Simulation summary

| Crystal | Symmetry | Method | Remark | Energy of mixing from CuC4N3 and AuC4N3 in the Ima2 structure [meV/atom] |
|---|---|---|---|---|
| CuAuC<sub>8</sub>N<sub>6</sub> | Cm | r2SCAN+D4 | doubtful: it includes the strain energy of another functional's geometry | 27.02 |